TiN(100) (clean surface), tricarbonyl(trimethylenemethane)ruthenium adsorbed on a full inhibitor layer of methanesulfonic acid (bound by MeSO3H → CH3SO3* + ½ H2; 5.6 per nm²), less one molecule per cell,, 1.78 nm² cell, gas at 10 Pa; transition-state theory on rev-vdW-DF2//r²SCAN+rVV10 (remark: not checked against measurements; its electronic state is in doubt; with estimated vibrations); log10 θeq of the intact molecule at 250 °C, neglecting reactions -8.1
clean a-HfO2 surface, bis(cyclopentadienyl)ruthenium adsorbed, 1.19 nm² cell, gas at 10 Pa; transition-state theory on HSE06-D3(BJ)//r²SCAN+rVV10 (remark: not checked against measurements; one patch of a glass that a learned potential made); log10 θeq of the intact molecule at 250 °C, neglecting reactions -1.2
clean (110) facet of W, reaction HfCp2Cl2 → Hf(C5H5)2Cl* + Cl* (HfCp2Cl2 = dichlorobis(cyclopentadienyl)hafnium) at a full inhibitor layer of aniline (bound by aniline → C6H6N* + ½ H2; 2.7 per nm²), 1.48 nm² cell; r²SCAN+rVV10 (remark: not checked against measurements; the top may be a constrained point on the way into the layer); ETS relative to the separated reactants -0.69 eV
clean (0001) facet of Ru, reaction Ru(acac)2(CO)2 → Ru(acac)2(CO)* + CO* (Ru(acac)2(CO)2 = bis(acetylacetonato)dicarbonylruthenium) at a full inhibitor layer of acetylacetone (enol) (bound by Hacac → C5H7O2* + ½ H2; 2.5 per nm²), 1.57 nm² cell, gas at 10 Pa; transition-state theory on rev-vdW-DF2//r²SCAN+rVV10 (remark: not checked against measurements; a higher saddle may lie on the way; from a constrained structure, not a true saddle; other bonds change too; the product can fall back, so it assumes a further step that takes 1 s; with estimated vibrations); log10 of the net rate per site in s⁻¹ at 150 °C, for this reaction in the absence of competing ones -22.2; log10 of the net rate per site in s⁻¹ at 250 °C, for this reaction in the absence of competing ones -21.0; log10 of the net rate per site in s⁻¹ at 350 °C, for this reaction in the absence of competing ones -20.1
hydroxylated α-cristobalite SiO2(101) (4.9 single silanols/nm²), reaction Mo(CO)6 → Mo(CO)5* + CO, 1.63 nm² cell; r²SCAN+rVV10; dTS(Mo–O) of the bond formed in the reaction 2.72 Å; Mo–C separation at the saddle point for the bond that breaks 2.83 Å; lower bound for the imaginary normal-mode frequency of the first-order saddle point 112 cm⁻¹; zero-point energy of the transition state less that of the separated reactants -0.03 eV
clean (111) facet of Cu, reaction [C6H5N]H* + Cu(hfac)2 → [C6H5N]Cu(hfac)* + Hhfac (Cu(hfac)2 = bis(hexafluoroacetylacetonato)copper) at a full inhibitor layer of aniline (bound by aniline → C6H6N* + ½ H2; 5.4 per nm²), 1.48 nm² cell; r²SCAN+rVV10 (remark: not checked against measurements; a lower path may exist; crowded by its periodic images; from a constrained structure, not a true saddle); activation energy Ea referenced to the adsorbed state 5.91 eV